[r2SCAN ΔSCF on r2SCAN+rVV10 geometries] bare MgO (100) substrate, surface Mg atom (bonded to 5 O; 2.2 Å below the adsorbate-free surface's top heavy atom) beside intact adsorbed SiHCl3, surface concentration Γ = 0.71 nm⁻² (remark: its lab check passed, but had no case like this; its calibration, in a metal, may not carry over; a bond of the surface opens): Mg 2p3/2 binding energy (referenced to the vacuum level of the adsorbate-free surface, calibrated to one measured line) = 53.62 eV